Simulation summary

Task: estimate the DFT-HSE06 result for ZnBe₂Se₃ (space group #9).
Answer: lattice parameter a 6.511 Å, cell length b 11.32 Å, cell length c 6.496 Å, D_calc 4.701 g/cc, mean nearest-neighbour distance 2.260 Å and ∠(a, c) of the conventional cell 109.0 deg

Q: What does r²SCAN+D3(BJ)-ATM give for a V_Br⁰ center (site 1 of 2) in Cs₄HBr₃ (space group #65) (pure-element reservoirs, 32-atom supercell) (remark: doubtful: it includes the strain energy of another functional's geometry)?
A: The formation energy is 4.5 eV.